First-principles data

gas-phase ion-pair formation e⁻ + MoPhCl5 → MoPhCl4⁺ (rearranged) + Cl⁻ + e⁻
functional: ωB97M-V//ωB97X-D3(BJ)
remark: not checked against measurements; far from the other functionals
minimum energy thermochemically required for the reaction at 0 K: 4.93 eV

InGaZnO4 (space group P2/m), interstitial N, Ga and Zn ordered in rows, charge +3
functional: r2SCAN meta-GGA
atoms-in-molecules (AIM) charge of one oxygen atom 4.4 Å from the defect's center: -1.28 e

O⁺ fragment ion production via e⁻ + BO<sub>2</sub> → BO + O⁺ + 2e⁻ in the gas phase
functional: ωB97M-V//ωB97X-D3(BJ)
remark: not checked against measurements; unsure, as CCSD(T) disagrees
minimum energy thermochemically required for the reaction at 0 K: 19.46 eV

thermally activated (plasma-free) ALD of RhAl on RhAl(110) exposing both Al and Rh, half-cycles in the order RhCl₃, AlH(CH₃)₂, doses: 10 Pa for 2 s then 100 Pa for 10 s, with 5 s purges
functional: a mean-field microkinetic model on r²SCAN+rVV10//rev-vdW-DF2 (worse than guessing on published processes)
remark: this model missed its lab check; growth from the precursor alone may be false; saturation is unsure, as dense layers rebuild the surface; unlimited, CVD-like growth from an endless supply of gas, off the film's composition, with solid C favoured; the co-reactant alone keeps depositing its own metal
net growth per cycle of aluminum at a deposition temperature of 300 °C: 5.3 atoms/nm²
net growth per cycle of rhodium at a deposition temperature of 300 °C: 9.6 atoms/nm²
net growth per cycle of aluminum at a deposition temperature of 400 °C: 300 atoms/nm²
net growth per cycle of rhodium at a deposition temperature of 400 °C: 200 atoms/nm²

SrAg2 (space group Imma), r2SCAN structure, axes a < b < c
functional: PBEsol + Boltzmann transport with a constant mean free path
remark: not checked against measurements
three-axis average of the transverse orbital MR at a field-mean free path product of 100 T nm: 2.2 %
three-axis average of the transverse orbital MR at a field-mean free path product of 1000 T nm: 51 %
orbital LMR at B × MFP = 100 T nm (mean of three axes): 1.2 %
orbital LMR at B × MFP = 1000 T nm (mean of three axes): 18 %

amorphous oxide of Ga and Zn in the atomic ratio 1:2, O atom (bonded to 2 Ga and 1 Zn; 3.29 Å from the defect) at interstitial H (charge -1; as a hydroxyl; nearest metals Ga at 2.3 Å, Zn at 2.3 Å, Zn at 2.4 Å, Zn at 2.6 Å and Zn at 2.7 Å)
functional: HSE06 on r²SCAN geometries
remark: such values missed their lab check; a learned potential made the glass; metals trap two of the electrons, and in HSE06 such forms are almost never as stable as charge +1; includes a lasting rearrangement of the glass
C_Q(¹⁷O): 5.24 MHz

polar orthorhombic HfO<sub>2</sub> (space group Pca2<sub>1</sub>, #29), H interstitial, spin-polarized, total moment 1 μB at charge state 0 and 0 μB at charge state -1, not the lowest-energy structure but a metastable one at charge state 0
functional: HISS
remark: one charge is never the lowest (negative U); such values missed their lab check
0 K emission peak width (FWHM) for capture of a CBM electron by the 0 charge state: 0.71 eV
full width at half maximum of the emission band at 0 K for hole capture at charge -1: 0.57 eV

ionization of aqueous C<sub>9</sub>H<sub>7</sub>NO to C<sub>9</sub>H<sub>6</sub>NO⁻ and H⁺, ligand, in any protonation state: 8-hydroxyquinolinate
functional: DLPNO-CCSD(T)/CBS//B3LYP-D4 plus ωB97M-V/SMD solvation with no outer waters and a literature proton hydration energy
remark: the same calculation in ωB97M-V/SMD missed its lab check; the method's mean absolute error on like measurements is 3.2 log units
acidity constant pK_a at 25 °C: 16.3